Computed values

## TaNbP2 in P-6
PET-OMat-S (machine-learned potential) results
lowest Γ-point phonon frequency excluding acoustic modes (imaginary reported as negative): -44.52 cm-1